First-principles data

Crystal  Space group  Functional  B0 [GPa]
Ta₃Mo₃N₄  Cm  r²SCAN  331